CuHfNb2 (P4/mmm) by PBEsol (remark: without LO-TO splitting) → top zone-centre optical mode 210 1/cm
CoFeSc (Imma) by SevenNet-l3i5 (machine-learned potential) (remark: without LO-TO splitting) → top zone-centre optical mode 255 1/cm